DFT results

1. Al$_{2}$Co$_{2}$Cu in I4/mmm, neutral Co on the Al site, 25-atom cell: TM electronic DOS in a window of about ±0.4 eV centered on the Fermi energy 0.707 states/eV per atom, spin polarization near the Fermi level -51.72 %, M$_{tot}$ per cell 14.66 Bohr magnetons, largest on-site spin moment 1.651 Bohr magnetons
2. MgMoPt$_{6}$ in P4/mmm, In-for-Mg substitution, 1 in 4: HISS electronic DOS in a window of about ±0.4 eV centered on the Fermi energy 0.426 states/eV per atom
3. Ag$_{4}$AsSb$_{3}$Se$_{4}$ in Pm: r²SCAN mass per unit volume 5.765 g/cm^3, mean nearest-neighbour (NN) spacing 2.558 Å, lattice parameter along the a axis 6.302 Å, lattice constant b 4.274 Å, c lattice constant 12.70 Å, β (conventional cell) 90.26 degrees
4. Cl$_{5}$FTl$_{2}$V in I4mm: SCAN+rVV10 largest on-site spin moment 0.999 Bohr magnetons
5. Bi$_{2}$HgSn$_{2}$(1 0 0) slab in P4/mbm, 12.9 Å film: HSE (remark: doubtful: it includes the strain energy of another functional's geometry) E$_{surf}$ 0.2 J/m2
6. Cu$_{2}$O$_{5}$Y$_{2}$(0 1 0) slab in C2/m, 3.9 Å film: r2SCAN+rVV10+SOC theoretical min. direct gap 0.248 eV
7. Zr3Ti2Zn, (110) film, about 9 Å thick: HSE12s theoretical bandgap 0.0 eV
8. In4GaAlN6 in R3, Pb_{In} (site 2 of 2), 1 in 8: r²SCAN lattice parameter along the a axis 5.952 Å, c lattice constant 16.60 Å, mean dopant–neighbour distance over the 4 closest atoms 2.351 Å, change in average atomic volume 1.843 %
9. ZrTi4Ir in C2/m: GGA-PBEsol atomic volume 17 Å³ per atom
10. Ag$_{4}$La$_{5}$ in C2/m: GGA-PBEsol (remark: without LO-TO splitting) highest-frequency Γ mode without LO–TO splitting 140 cm^-1
11. ordered BaS$_{0.25}$Se$_{0.75}$(11$\bar{2}$0) slab in R$\bar{3}$m, 9.2 Å film: HISS ionization energy 4.7 eV
12. Hf3Te in P1, neutral Hf-on-Te antisite, 32-atom cell: r²SCAN electronic DOS in a window of about ±0.4 eV centered on the Fermi energy 0.659 states/eV per atom
13. CoRu$_{3}$Si$_{5}$W(1 1 0) slab in P4mm, 4.1 Å film: PET-OMat-S (machine-learned potential) E$_{surf}$ 1.4 J/m2
14. Mg6In2Ga in P-62m, (10-10) surface, 6.9 Å film: r²SCAN (remark: doubtful: the k-mesh, or the interpolation on it, may be too coarse) electronic DOS in a window of about ±0.2 eV centered on the Fermi energy 0.211 states/eV per atom
15. La3Y2 in R-3m, (10-11) surface, 9.3 Å film: r2SCAN+SOC electronic DOS in a window of about ±0.2 eV centered on the Fermi energy 1.634 states/eV per atom
16. 4Hb-S$_{2}$Ta, Ge-for-Ta substitution (site 1 of 2), 1 in 12: r2SCAN+D3(BJ) electronic DOS in a window of about ±0.4 eV centered on the Fermi energy 0.469 states/eV per atom
17. MoPdTi$_{2}$ in P4/mmm, Mn-for-Mo substitution, 1 in 8: HSE electronic DOS in a window of about ±0.4 eV centered on the Fermi energy 0.464 states/eV per atom
18. PtS$_{3}$SnTe in Cm, Bi-for-Te substitution (site 1 of 2), 1 in 4: HSE06+D3(BJ) (remark: doubtful: it includes the strain energy of another functional's geometry) substitution energy E$_{sub}$ 0.4 eV
19. K$_{2}$Po$_{2}$Zn in Ibam, neutral Zn vacancy, 30-atom cell, from the pure elements: GGA-PBEsol E$_{f}$ 1.8 eV
20. Cs$_{2}$F$_{6}$Pb(11$\bar{2}$0) slab in P$\bar{3}$m1, 12.8 Å film: r2SCAN+SOC ionization energy 8.5 eV
21. CaPt$_{4}$Sn$_{2}$Y(11$\bar{2}$0) slab in P$\bar{6}$m2, 6.8 Å film: r2SCAN+SOC (remark: doubtful: it includes the strain energy of another functional's geometry) E$_{surf}$ 1.2 J/m2
22. Ge$_{5}$Si in P31m: HSEsol theoretical largest energy gap near the Fermi level 0.615 eV, theoretical gap between the highest occupied and lowest unoccupied levels 0.615 eV
23. PdTa$_{2}$ in Fmmm, Nb-for-Ta substitution, 1 in 18: r²SCAN lattice parameter along the a axis 3.626 Å, lattice constant b 4.295 Å, c lattice constant 12.89 Å, mean dopant–neighbour distance over the 12 closest atoms 2.900 Å, change in average atomic volume 0.013 %
24. AlC$_{2}$STi$_{4}$(11$\bar{2}$0) slab in P$\bar{6}$m2, 7.8 Å film: GGA-PBEsol E$_{surf}$ 2.6 J/m2